When the magnesium cadmium oxide Mg$_{3}$CdO$_{4}$ (P4/mmm, #123) is calculated with rMS-RPBEl, the volume is 10.9 Å³ per atom. We ran GGA-PBEsol on CaMgScIn intermetallic (F$\bar{4}$3m, #216) and found that its computed band gap is 0.00 eV. We ran PBEsol+DMFT on Ti2WPd3Ge3 (Amm2) and found that its computed band gap is 0.00 eV. When the silver aluminum telluride AgAlTe$_{2}$ (P$\bar{4}$m2, #115) is calculated with SG4, the hole mass (harmonic mean over directions) is 0.205 m_e, the shear modulus (Hill average) is 15.19 GPa, the Young's modulus (Hill average) is 41.41 GPa, the elastic constant C11 is 75.97 GPa and the elastic constant C12 is 30.30 GPa. When the cesium chloride CsCl$_{2}$ (C2/m, #12) is calculated with PBE0 (remark: without LO-TO splitting), the highest zone-center phonon frequency is 441 cm⁻¹. When In$_{2}$Mg intermetallic (C2/m, #12) is calculated with SG4 (remark: doubtful), the density of states within about 0.2 eV of the Fermi level is 0.418 states/eV per atom. We ran HSE on Li9NS3 (Pm-3m) and found that its formation energy is -1.12 eV per atom. When the magnesium boride Mg$_{2}$B (P$\bar{3}$m1, #164) is calculated with r²SCAN, the density of states within about 0.2 eV of the Fermi level is 0.278 states/eV per atom, the Drude plasma energy (mean over directions) is 5.983 eV, the Drude plasma energy (in the basal plane) is 6.320 eV, the Drude plasma energy (along c) is 5.245 eV, the resistivity times mean free path, ρλ (mean over directions) is 13.13 10⁻¹⁶ Ω m² and the resistivity times mean free path, ρλ (in the basal plane) is 11.95 10⁻¹⁶ Ω m². We ran HSEsol on SrCuAsF (P4/nmm, #129) and found that its elastic constant C33 is 82.37 GPa, its elastic constant C44 is 44.32 GPa, its Poisson's ratio (Hill average) is 0.272, its longitudinal speed of sound in a polycrystal is 4.541 km/s, its transverse speed of sound in a polycrystal is 2.543 km/s and its elastic Debye temperature is 323.7 K. When YAuSn intermetallic (P6$_{3}$mc, #186) is calculated with GGA-PBEsol (remark: without LO-TO splitting), the highest zone-center phonon frequency is 184 cm⁻¹. When Al$_{3}$GaGeAs$_{2}$Se (Cm, #8) is calculated with GGA-PBEsol, the mean electron effective mass is 0.34 electron masses. When In$_{2}$Sc$_{3}$P$_{2}$N$_{3}$ (C2/m, #12) is calculated with r²SCAN, the formation energy is -0.92 eV per atom. When BaAuGa3 (I4mm) is calculated with HISS, the lowest optical phonon at the zone centre (negative if imaginary) is 69.96 cm⁻¹. When AgYAl4 (Immm) is calculated with SevenNet-l3i5 (machine-learned potential) (remark: doubtful: it relaxed to a cell whose proportions differ from the given one's by over 8%), the lowest optical phonon at the zone centre (negative if imaginary) is 43.51 cm⁻¹. We ran GGA-PBEsol on CsBrF$_{2}$ (R$\bar{3}$m, #166) (+1.5% biaxial strain in the (0001) plane, other dimensions held) and found that its energy relative to the unstrained cell is 1.019 meV/atom and its mean in-plane stress, positive in tension is 0.448 GPa. When LaTlSTe (R3m, #160) is calculated with GW (G0W0 from r2SCAN), the computed band gap is 2.57 eV. We ran HSE on In2GaAlP4 (P3m1) (at 8 GPa) and found that its lattice constant a is 3.888 Å, its lattice constant c is 12.90 Å, its density is 4.426 g/cm³, its mean distance to the nearest neighbour is 2.366 Å, its shortest distance from Ga to its first shell of neighbours is 2.322 Å and its longest distance from Ga to its first shell of neighbours is 2.358 Å. When RuPt$_{3}$ intermetallic (Pm$\bar{3}$m, #221) is calculated with GGA-PBEsol, the formation energy is 0.06 eV per atom. We ran BEEF-vdW on the potassium vanadium chloride KVCl$_{6}$ (R$\bar{3}$, #148) and found that its hole mass (harmonic mean over directions) is 7.438 m_e. We ran DD-r2SCANH on NaBa2AgBr6 (R3) and found that its computed band gap is 5.94 eV. When NbMo (Pm-3m) is calculated with GGA-PBEsol, the bulk modulus is 235 GPa. We ran HSE on MnFe$_{2}$Ru intermetallic (I4/mmm, #139) and found that its computed band gap is 0.00 eV. When Ge$_{3}$Si$_{11}$ (R3m, #160) is calculated with r²SCAN, the lowest optical phonon at the zone centre (negative if imaginary) is 55.99 cm⁻¹, the mean lattice thermal conductivity at 300 K is 68.46 W/(m K), the lattice thermal conductivity across the c axis at 300 K is 77.92 W/(m K), the lattice thermal conductivity along the c axis at 300 K is 49.52 W/(m K) and the mean lattice thermal conductivity at 300 K with a single isotope of each element is 77.33 W/(m K). We ran mBEEF on Ta6NiPt3 (Amm2) and found that its density of states within about 0.2 eV of the Fermi level is 0.720 states/eV per atom. When the magnesium gold aluminum silicide Mg$_{3}$AuAl$_{3}$Si$_{2}$ (P$\bar{6}$2m, #189) is calculated with PET-OMat-S (machine-learned potential), the bulk modulus is 78 GPa. When Sr3Al2MoO9 (P-3m1) is calculated with HSE, the computed band gap is 2.63 eV. We ran HSE on BaAuGe3 (I4mm) and found that its volume is 22.6 Å³ per atom. When Pb3Mg2S3Se2 (R3m) is calculated with r2SCANh+SOC, the computed smallest direct gap is 1.173 eV. We ran LDA on K3Ag3P2 (R-3m) (on the lattice of K3Ag3As2) and found that its computed smallest direct gap is 1.022 eV. We ran r²SCAN on the lithium barium zirconium sulfide Li$_{2}$Ba$_{2}$ZrS$_{5}$ (C2/m, #12) (+0.5% biaxial strain in the (001) plane) and found that its lowest optical phonon at the zone centre (negative if imaginary) is 19.54 cm⁻¹, its mean electronic relative permittivity is 5.348 and its long-wavelength refractive index (mean over directions) is 2.312. We ran HSE on the yttrium iridium silicide Y$_{2}$IrSi (Amm2, #38) (+2% uniaxial strain along [001]) and found that its lowest optical phonon at the zone centre (negative if imaginary) is 92.24 cm⁻¹. We ran LDA on the zirconium tungsten nitride ZrWN (P31m, #157) (on the lattice of TiWN) and found that its computed band gap is 0.00 eV.